DFT results

* TaCu (P4/nmm), (001) surface: r2SCAN+rVV10 surface energy per unit area 2.5 J m-2